Computed values

Crystal	Symmetry	System	Method	Result
LuNiGeSi2	Cmmm	-	r2SCAN, from the Fermi surface	average plasma frequency 4.34 eV
cubic Ca₃Zn₃Te₂O₁₂	Ia3̄d	temperature: 300, mass of: Te, mass: 88.9	Boltzmann equation in r2SCAN, with Te's mass set to 88.9	average frequency-normalised phonon broadening at 300 K from Boltzmann transport in r2SCAN with a modified mass for one element 2.1 %; r2SCAN BTE 4ph share of heat-carrying phonon scattering at T = 300 K with mass substitution on one element 4 %